Computed values

Formula & Space group & Case & Theory & Result \\
\hline
tetragonal Mg$_{3}$SSe$_{2}$ & I-4m2, no. 119 & - & r2SCAN & lowest optical phonon frequency at Γ (imaginary shown as negative) 78.63 1/cm \\
K2WCl6 & Fm-3m & at 1 GPa & r2SCAN & volume per atom 24.9 Å³ per atom \\